With PBEsol, we obtain for Li2SrGa2 (space group I4/mmm, tetragonal) (remark: doubtful) a d_min(Ga–first shell) of 2.410 Å. Calculations on GaAlSb2 (space group Cm, monoclinic) with LDA yield a d_min(Ga–first shell) of 2.618 Å and a longest Ga bond length in the first coordination shell of 2.636 Å.